Calculated properties

## borosilicate glass with four B to 15 Si (modelled as Si30B8O72), one HF molecule
transition-state theory on PBE0-D3(BJ) on r2SCAN+rVV10 geometries results
remark: not checked against measurements; the glass is a bond-switching model; uncertain by an order of magnitude or more; a real film may be far more permeable; in some cells one of the path's saddles is unconfirmed, so the barrier may be too low
log10 of the permeability in mol/(m s Pa) (dilute gas, 200 °C, median over 5 cells): -17.0
log10 of the permeability in mol/(m s Pa) (dilute gas, 400 °C, median over 5 cells): -16.4
log10 of the permeability in mol/(m s Pa) (dilute gas, 900 °C, median over 5 cells): -15.7